crystal  space group  theory  E_f [eV atom⁻¹]
PtAl₄Ga  P4/mmm, tetragonal  r²SCAN+rVV10  -0.5